[r²SCAN+rVV10 shifted to the HSE06 gap] NaSbH₂Cl₈ (#12): direct absorption onset at α = 1 μm⁻¹ = 3.59 eV, calculated absorption threshold measured from the band-gap energy = 0.17 eV, direct absorption onset at α = 10 μm⁻¹ = 4.08 eV, direct optical absorption coefficient α at λ = 589 nm = 0.00 per μm, ideal solar conversion efficiency of a 0.5 micron thick PV cell without phonon-assisted absorption = 0.9 %
[r²SCAN shifted to the HSE06 gap] ThWO₄(TeO₃) (#14): direct absorption onset at α = 1 μm⁻¹ = 4.85 eV, calculated absorption threshold measured from the band-gap energy = 0.27 eV, direct absorption onset at α = 10 μm⁻¹ = 5.31 eV, direct optical absorption coefficient α at λ = 589 nm = 0.00 per μm, ideal solar conversion efficiency of a 0.5 micron thick PV cell without phonon-assisted absorption = 0.0 %
[r²SCAN+rVV10 shifted to the HSE06 gap] TlYMgCl₆ (#163): direct absorption onset at α = 1 μm⁻¹ = 5.58 eV, calculated absorption threshold measured from the band-gap energy = 0.22 eV, direct absorption onset at α = 10 μm⁻¹ = 5.73 eV, direct optical absorption coefficient α at λ = 589 nm = 0.00 per μm, ideal solar conversion efficiency of a 0.5 micron thick PV cell without phonon-assisted absorption = 0.0 %
[r²SCAN+U+rVV10 shifted to the HSE06 gap] albertiniite (FeSO₃·3H₂O): direct absorption onset at α = 1 μm⁻¹ = 5.16 eV, calculated absorption threshold measured from the band-gap energy = 0.97 eV, direct absorption onset at α = 10 μm⁻¹ = 6.51 eV, direct optical absorption coefficient α at λ = 589 nm = 0.00 per μm, ideal solar conversion efficiency of a 0.5 micron thick PV cell without phonon-assisted absorption = 0.0 %